HSE06 gives an O vacancy with added 2 H near the interface of amorphous SiO2 on amorphous InGaZnO4 (1.6 Å into the amorphous SiO2 from interface 1) (remark: one site in one model; a nearby site is lower; a lower state of another sort isn't counted; includes a wider rearrangement of the stack; not checked against measurements) a −ΔE for the capture of 2 free H atoms, with q = +1 before and after capture of 3.76 eV.

PBEsol gives pseudomorphic Re on monolayer WSe2 (remark: the same calculation in r2SCAN+rVV10 missed its lab check on wetting) an energy cost per atom of growing monolayer 3 from strain-free bulk metal of 1.54 eV.

LAK on r2SCAN geometries predicts that a Zn atom (neighbours O at 1.87, 1.91 and 2.07 Å; nearest metal Ga at 2.79 Å; 1.74 Å from the defect) at an O vacancy (charge +1; the missing O was bonded to 1 In, 1 Ga and 1 Zn; nearest metals Zn at 1.7 Å, Ga at 1.9 Å, In at 2.7 Å, Zn at 3.3 Å and Zn at 3.3 Å) in a-In–Ga–Zn–O with cation ratio In:Ga:Zn = 5:1:6 (remark: a learned potential made the glass; it may ionize in a larger cell; this form is never the stable one in HSE06) has a s-projected atomic spin population (PAW sphere) of 0.028 electrons, an on-site p spin magnetisation within the PAW radius of 0.043 electrons and an atomic d spin population ρd within the PAW radius of 0.015 electrons.

transition-state theory on ωB97M-V//PBE0-D3(BJ) gives the gas-phase reaction Zr(NiPr2)(OMe)3 → ZrH(OMe)3 + iPrN=CMe2 (remark: not checked against measurements; the saddle lies below the separated products) a base-10 logarithm of the high-pressure limiting rate constant (in s⁻¹) at 200 °C of -4.8, a base-10 logarithm of the high-pressure limiting rate constant (in s⁻¹) at 300 °C of -1.8 and a base-10 logarithm of the high-pressure limiting rate constant (in s⁻¹) at 400 °C of 0.4.

optB88-vdW//rev-vdW-DF2 predicts that the reaction HiPr-amd* → iPr-amd* + H* on Al/Ni-terminated NiAl(110) (HiPr-amd: N,N'-diisopropylacetamidine, iPr-amd: N,N'-diisopropylacetamidinate) (remark: not checked against measurements) has a surface reaction energy ΔE, each adsorbate in its own cell of -0.17 eV.

r2SCAN+rVV10 predicts that the reaction toluidine → C7H8N* + H* (by C-H scission, on the surface's metal atoms; toluidine = p-toluidine) on pristine TiN(100) (surface cell area 1.16 nm²) has a Bader charge on the reacting Ti atom in the transition state of 1.84 e, a Bader charge on the reacting C atom in the transition state of -0.23 e and a Bader charge on the reacting H atom in the transition state of -0.28 e.

B2GP-PLYP-D3(BJ)//ωB97X-D3(BJ) predicts that the gas-phase dissociative electron attachment e⁻ + NHEt → NEt + H⁻ (parent molecule: ethylaminyl radical) (remark: not checked against measurements) has a minimum energy thermochemically required for the reaction at 0 K of 3.06 eV.

PBEsol on rescaled r2SCAN geometries predicts that a freestanding (111) thin film (t = 0.76 nm) of ruthenium monosilicide (space group Pm3̄m) (thickness 9 atomic layers, two Si-terminated surfaces, T = 300 K, I ∥ [101̄]) (remark: not checked against measurements) has a width-normalised ballistic conductance for a chemical potential shift of -0.2 eV of 7.41 G₀/nm, a width-normalised ballistic conductance for a chemical potential shift of -0.1 eV of 7.20 G₀/nm, a width-normalised ballistic conductance for a chemical potential shift of +0.1 eV of 6.03 G₀/nm and a width-normalised ballistic conductance for a chemical potential shift of +0.2 eV of 3.89 G₀/nm.

harmonic transition-state theory on r2SCAN+rVV10//rev-vdW-DF2 predicts that the reaction C2H4* → CH2CH* + H* on Si-terminated ZrSi2(021) (axes c < a < b) (remark: the same calculation in rev-vdW-DF2 missed its lab check on barriers; the barrier may be too low, as DFT didn't follow the whole path) has a log10(kf/s⁻¹) at 200 °C of 4.1, a log10(kf/s⁻¹) at 300 °C of 5.6, a log10(kf/s⁻¹) at 400 °C of 6.7, a log10(k_rev/s⁻¹) at 300 °C, per site at unit coverages of 1.9 and a log10 of the reactive sticking probability at 300 °C of 0.0.

optB88-vdW//rev-vdW-DF2 gives HCOOH* + F* → HCOO* + HF* over Mo(110) at an F precoverage of 10.7 per nm² (supercell area of 1.12 nm²) (remark: the same calculation in rev-vdW-DF2 missed its lab check on clean surfaces' barriers; the layer has a lower arrangement that the search missed; the layer rearranges into a higher form than its reference, and a lower one may exist) a ΔETS relative to the clean surface (gas-phase reference for both) of 0.69 eV.

r2SCAN predicts that an O atom (bonded to 2 In, 1 Ga and 1 Zn; 3.76 Å from the defect) at interstitial H (charge +1; as a hydroxyl; nearest metals Zn at 2.3 Å, Zn at 2.3 Å, Zn at 2.6 Å, Zn at 2.6 Å and In at 2.8 Å) in amorphous InGaZnO₄ (a-InGaZnO₄) (remark: such values missed their lab check; a learned potential made the glass) has a ¹⁷O QCC (C_Q) of 2.31 MHz and an EFG tensor asymmetry of 0.61.

harmonic transition-state theory on rev-vdW-DF2 predicts that the elementary step IrO(CH₂CHCHCH₂)* + * → Ir(CH₂CHCHCH₂)* + O* on Ir(211) (remark: this method missed its lab check on barriers; the barrier may be far too high, as the path may not begin at the reactant's lowest pose) has a log10(kf/s⁻¹) at 200 °C of 5.9, a log10(kf/s⁻¹) at 300 °C of 7.2, a log10(kf/s⁻¹) at 400 °C of 8.1 and a log10(k_rev/s⁻¹) at 300 °C, per site at unit coverages of 1.1.